Simulation summary

## ZrRuRhGa (No. 216)
MS-B86bl results
mean density of states in a window of roughly ±0.4 eV centred on E$_{F}$: 0.145 states/eV per atom